Simulation summary

Ag at one Si site 4.5 Å deep in the Si-terminated hexagonal MoSi2(10-11) slab
functional: r2SCAN+rVV10 on rescaled rev-vdW-DF2 geometries
remark: the same calculation in rev-vdW-DF2 missed its lab check on pure metals
reaction energy ΔE for host + Ag(s) → Ag-substituted host + Si(s): 2.71 eV

Na_Mo substitutional defect in amorphous Mo2C, sample mean, one value per site
functional: r²SCAN
remark: not checked against measurements; a learned potential made the glass
formation energy of the substitutional atom, bulk Na and Mo references: 2.34 eV